According to PBEsol, lutetium disilicate (Fd3̄m) has a formation energy per atom of -3.24 eV per atom.

According to rev-vdW-DF2, ReMoW₂S₈ (P6̄m2) has a formation energy per atom of -0.84 eV per atom.

According to SevenNet-l3i5 (machine-learned potential), cobalt monosilicide (Fm3̄m) has a formation energy per atom of 0.06 eV per atom. When CoSi (P213) is measured, the formation enthalpy is -95.9 kJ/mol (298 K).

According to optB88-vdW, ZrHfCN (P3m1) has a formation energy per atom of -1.47 eV per atom.